The metal atom (of those within 4 Å) whose 1s level changes most at interstitial H (charge +1) in glassy InGaZnO4 was studied in HSE06 on r2SCAN geometries (remark: such values missed their lab check; a learned potential made the glass; some sites aren't minima in HSE06; some sites include a lasting rearrangement of the glass), where its site-averaged magnitude of the ⁶⁷Zn NMR quadrupolar coupling C_Q (25 such Zn sites) equals 23.7 MHz, its smallest absolute ⁶⁷Zn quadrupole coupling constant C_Q among 25 sites occupied by Zn equals 8.7 MHz, its unsigned ⁶⁷Zn QCC (C_Q), max. over 25 Zn sites equals 43.0 MHz, its standard deviation (1σ) of the magnitude of the ⁶⁷Zn quadrupolar coupling constant C_Q over 25 Zn sites equals 8.3 MHz, its size of the quadrupole coupling C_Q of ⁶⁷Zn (mean over the 16 sites where it's bonded to 4 O) equals 26.9 MHz and its size of the quadrupole coupling C_Q of ⁶⁷Zn (mean over the 8 sites where it's bonded to 5 O) equals 15.9 MHz.